At the HSE level, the (0 1 0) Dy₃InS₆ surface (Pnnm, No. 58) (Dy termination above S and S, from the bulk band edges) (remark: 4f levels left out) shows an ionization potential of 5.41 eV.

At the HSE level, the (0 0 1) Cs₂Au₂SnS₄ surface (Fddd, No. 70) (CsAu termination above 2 S, from the bulk band edges) shows an ionization potential of 5.58 eV.